When Sb substituting for Ga (SbGa) in zinc-blende GaP (charge -1, spin 1/2, about C3v symmetry, nucleus: Ga with 4 P at 2.36 Å, 8.34 Å from the atom with the most spin, mean of 3 alike) is calculated with PBEsol on HSE06 geometries (remark: the isotropic part lacks core polarization), the isotropic hyperfine parameter a(⁶⁹Ga) is 53.5 MHz and the Ga-69 dipolar hyperfine constant A_dip (A∥ = A_iso + 2A_dip) is 1.32 MHz.
When diffusion of the substitutional Cl–Al-vacancy pair along the Σ3 (112)[1-10] STGB of CsCl-type NiAl is calculated with r2SCAN (remark: not checked against measurements; the defect's lowest form includes an antisite, and might come apart; a path might leave an antisite behind; a lower path may exist), the migration energy along [1-10] is 2.37 eV, the migration energy along [11-1] is 2.73 eV, the lowest-direction migration energy relative to bulk is 0.21 eV and the migration barrier in the easiest direction minus the bulk's, plus the segregation energy is -0.95 eV.
When Os (P63/mmc) (in shear on (0001) along [1-100], other stresses relaxed) is calculated with r2SCAN, the length of the most stretched Os–Os bond at 14% shear strain is 2.988 Å.
When the GeOF(OH)²⁻ ion in water solution (S = 0 state in trigonal-pyramidal geometry) is calculated with ωB97M-V/SMD//B3LYP-D4 with 12 explicit outer waters, the sum of IAO charges on the outer-shell water molecules is -0.74 e.
When the reaction CO* → C* + O* on Al/Co-terminated CoAl(110) precovered with 6.6 O per nm² (0.91 nm² surface supercell) is calculated with optB88-vdW//rev-vdW-DF2 (remark: not checked against measurements; the program warned about an electronic state), the reaction energy for separately adsorbed reactants and products is -0.04 eV.
When o-ZrO₂ (Pca2₁, polar) with 3.12% of O sites vacant and uncompensated (pseudomorphic to the polar phase's (001) plane biaxially strained by +2%, adopting its own minimum-energy orientation, Zr₃₂O₆₂ cell) is calculated with r2SCAN+rVV10, the cell volume normalized per cation site is 34.64 Å^3 and the average in-plane stress (positive = tensile, negative = compressive) is 6.7 GPa.
When Cl₂* -> 2 Cl* on Si-terminated NiSi₂(111) is calculated with harmonic transition-state theory on RPBE//rev-vdW-DF2 (remark: no saddle, as the path falls straight to the products; a reactant or product has no intact minimum), the log10 of the reverse reaction rate per site in s⁻¹ at unit coverages and 300 °C is -21.2.
We ran PW6B95-D3(BJ)//ωB97X-D3(BJ) on the reactant complex of the gas-phase protolysis Ir(acac)(CO)2 + (CH3)2NNH2 → Ir(CH3N(CH3)NH)(CO)2 + Hacac (singlet; Hacac: acetylacetone (enol), acac: acetylacetonate) (remark: not checked against measurements) and found that its relative enthalpy at 298 K (vs. separated reactants) is -24.5 kJ/mol.
When the band of the bend of OH bonded to two Hf (the highest in wavenumber of 4 such; one mode per cell) at the reacting site after the step O-H* + HfCl4 → O-HfCl3* + HCl on amorphous HfO₂ with 6.7 OH/nm² (1.2 nm² supercell) is calculated with r2SCAN+rVV10 (remark: such values missed their lab check in r2SCAN+rVV10; one small patch, and a learned potential made the glass; the product may have lower forms), the ν̃_harm is 884 cm-1 and the ω_harm (D in place of H) is 676 cm-1.
When a single Mo adatom at a square-microfacet (A-type) step on the Ag(111) surface is calculated with RPBE (remark: the same calculation in r2SCAN+rVV10 missed its lab check on barriers; the adatom is metastable, as it's lower once it enters or rearranges the surface), the migration barrier on the upper terrace, by hopping is 0.037 eV, the activation energy for adatom hopping along the foot of the step is 0.271 eV, the step-edge crossing barrier for a downward hop, referenced to the adatom at the upper edge is 0.408 eV, the Schwoebel barrier for hopping over the step edge (descent saddle less terrace saddle) is 0.381 eV, the push-out barrier for step descent, from the upper edge is 0.157 eV and the additional step-edge barrier for exchange descent, taken as descent saddle energy minus terrace saddle energy is 0.130 eV.
We ran r2SCAN + one-dimensional multiphonon theory with HSE06 coupling on an In vacancy complexed with N substituting for O (VIn–NO) in c-In₂O₃ (at the In site with 6 O neighbors (average distance 2.19 Å), spin moment 1 μB in the +1 charge state and 2 μB in the 0 charge state, with the +1 charge state in a metastable structure) (remark: one charge is never the lowest (negative U); from an extrapolated curve; other routes probably dominate; such values missed their lab check badly, and real capture can be far faster) and found that its direct multiphonon electron capture cross-section at 300 K, charge state +1 is 2.9e-17 cm².
We ran r2SCAN on diffusion of the pair of substitutional Cl and a vacancy on Ni sites along the (101) twin boundary in MnP-type NiSi (remark: not checked against measurements; a lower path may exist) and found that its migration energy along [-101] is 2.43 eV.